DFT results

splitting of CHCHCHCCHCH* into co-products CHCHCHC* and C2H2* on the (10-11) face of ruthenium by harmonic transition-state theory on RPBE//rev-vdW-DF2 → log10 of the rate constant of the forward reaction in s⁻¹ at 200 °C 5.5, log10 of the rate constant of the forward reaction in s⁻¹ at 300 °C 6.8, log10 of the rate constant of the forward reaction in s⁻¹ at 400 °C 7.8, log10(k_rev/s⁻¹) at 300 °C, per site at unit coverages 0.0